Computed values

Compound  Case  Functional  Remark  log10 of the HPL rate constant k∞ in s⁻¹ at 200 °C  log10 of the HPL rate constant k∞ in s⁻¹ at 300 °C  log10 of the HPL rate constant k∞ in s⁻¹ at 400 °C
gas-phase reaction Sc(OEt)3 → Sc(OH)(OEt)2 + C2H4  -  transition-state theory on r2SCAN-D4//PBE0-D3(BJ)  not checked against measurements  -16.0  -10.8  -7.2
gas-phase reaction SbH2Cl → SbH + HCl  -  transition-state theory on ωB97M-V  not checked against measurements; the program warned about an electronic state; the products need a change of spin  -9.0  -5.0  -2.2
gas-phase reaction AlH2(iBu) → AlH3 + Me2C=CH2  -  transition-state theory on ωB97M-V//PBE0-D3(BJ)  not checked against measurements; the saddle lies below the separated products  1.9  3.8  5.1
gas-phase reaction Ba(NEtMe)2 → BaH(NEtMe) + MeN=CHMe  -  transition-state theory on r2SCAN-D4//PBE0-D3(BJ)  not checked against measurements; the saddle lies below the separated products  2.1  5.1  6.4
gas-phase reaction AlH2(OtBu) → AlH2(OH) + Me2C=CH2  -  transition-state theory on CCSD(T)//PBE0-D3(BJ)  not checked against measurements  -14.7  -9.7  -6.1
gas-phase reaction Be(OiPr)2 → BeH(OiPr) + Me2CO  -  transition-state theory on PBE0-D3(BJ)  not checked against measurements; the saddle lies below the separated products  -4.8  -1.6  0.6
gas-phase reaction AlH2(vinyl) → AlH3 + C2H2  -  transition-state theory on CCSD(T)//PBE0-D3(BJ)  not checked against measurements  -7.9  -4.2  -1.6
gas-phase reaction SiH3(NHEt) → SiH4 + HN=CHMe  -  transition-state theory on CCSD(T)//PBE0-D3(BJ)  not checked against measurements  -23.1  -16.8  -12.4
gas-phase reaction TaCl4(O2CH) → TaHCl4 + CO2  -  transition-state theory on PBE0-D3(BJ)  not checked against measurements  -1.6  1.0  2.9
gas-phase reaction P(NMe2)3 → PH(NMe2)2 + MeN=CH2  -  transition-state theory on ωB97M-V//PBE0-D3(BJ)  not checked against measurements  -16.9  -11.5  -7.7
the gas-phase reaction Ag(OEt) → Ag(OH) + C2H4  -  transition-state theory on ωB97M-V  not checked against measurements; the program warned about an electronic state  -10.6  -6.4  -3.5
gas-phase reaction Hf(nBu)(NMe2)3 → HfH(NMe2)3 + C4H8  C4H8: 1-butene  transition-state theory on CCSD(T)//PBE0-D3(BJ)  not checked against measurements  -2.4  0.3  2.2
gas-phase reaction WO2HI → WO2 + HI  -  transition-state theory on r2SCAN-D4//PBE0-D3(BJ)  not checked against measurements; the saddle lies below the separated products  -24.7  -17.5  -12.5
gas-phase reaction Si(OEt)4 → Si(OH)(OEt)3 + C2H4  -  transition-state theory on PBE0-D3(BJ)  not checked against measurements  -14.6  -9.5  -5.9
gas-phase reaction SiH3(GeH3) → SiH2 + GeH4  -  transition-state theory on ωB97M-V  not checked against measurements; the saddle lies below the separated products  -8.9  -4.8  -2.1
gas-phase reaction TeHEt → Te + C2H6  -  transition-state theory on ωB97M(2)//PBE0-D3(BJ)  not checked against measurements; the products need a change of spin  -4.9  -1.8  0.4
the gas-phase reaction Mo(NMe2)5 → MoH(NMe2)4 + MeN=CH2  -  transition-state theory on ωB97M(2)//PBE0-D3(BJ)  not checked against measurements; the saddle lies below the separated products  -1.0  1.6  3.3
gas-phase reaction Sc(OMe)3 → ScH(OMe)2 + HCHO  -  transition-state theory on CCSD(T)//PBE0-D3(BJ)  not checked against measurements; the saddle lies below the separated products  -11.9  -6.6  -3.0
gas-phase reaction GaMe2Et → GaHMe2 + C2H4  -  transition-state theory on ωB97M(2)//PBE0-D3(BJ)  not checked against measurements  -4.8  -1.7  0.4
gas-phase reaction Hf(NHMe)(OMe)3 → HfH(OMe)3 + HN=CH2  -  transition-state theory on r2SCAN-D4//PBE0-D3(BJ)  not checked against measurements; the saddle lies below the separated products  -7.4  -3.9  -1.4
the gas-phase reaction Ag(OtBu) → Ag(OH) + Me2C=CH2  -  transition-state theory on ωB97M-V  not checked against measurements; the program warned about an electronic state  -11.5  -7.1  -4.0
gas-phase reaction Si(nPr)(OMe)3 → SiH(nPr)(OMe)2 + HCHO  -  transition-state theory on ωB97M(2)//PBE0-D3(BJ)  not checked against measurements  -21.8  -15.7  -11.5
gas-phase reaction Zr(iBu)4 → ZrH(iBu)3 + Me2C=CH2  -  transition-state theory on ωB97M-V//PBE0-D3(BJ)  not checked against measurements; the saddle lies below the separated products  2.3  4.2  5.6
gas-phase reaction Sn(OEt)4 → Sn(OH)(OEt)3 + C2H4  -  transition-state theory on CCSD(T)//PBE0-D3(BJ)  not checked against measurements  -14.2  -9.2  -5.7
gas-phase reaction ZrCl3(O2CH) → ZrHCl3 + CO2  -  transition-state theory on CCSD(T)//PBE0-D3(BJ)  not checked against measurements; the saddle lies below the separated products  -6.7  -3.2  -0.8
gas-phase reaction TeHCl → Te + HCl  -  transition-state theory on CCSD(T)//PBE0-D3(BJ)  not checked against measurements; the products need a change of spin  -4.6  -1.5  0.7
gas-phase reaction La(vinyl)3 → LaH(vinyl)2 + C2H2  -  transition-state theory on ωB97M(2)//PBE0-D3(BJ)  not checked against measurements; the saddle lies below the separated products  -4.3  -0.8  1.4
gas-phase reaction SnH3(OEt) → SnH3(OH) + C2H4  -  transition-state theory on CCSD(T)//PBE0-D3(BJ)  not checked against measurements  -14.9  -9.8  -6.2
gas-phase reaction In(tBu)Cl2 → InHCl2 + Me2C=CH2  -  transition-state theory on ωB97M-V//PBE0-D3(BJ)  not checked against measurements  -10.7  -6.6  -3.7
gas-phase reaction Zn(NEtMe)2 → ZnH(NEtMe) + MeN=CHMe  -  transition-state theory on PBE0-D3(BJ)  not checked against measurements  -5.7  -2.3  0.0
gas-phase reaction BCl2(NiPr2) → BCl2(NHiPr) + propene  -  transition-state theory on ωB97M(2)//PBE0-D3(BJ)  not checked against measurements  -20.9  -14.8  -10.4
the gas-phase reaction BH2(vinyl) → BH3 + C2H2  -  transition-state theory on ωB97M-V  not checked against measurements; the saddle lies below the separated products  -6.2  -2.6  -0.3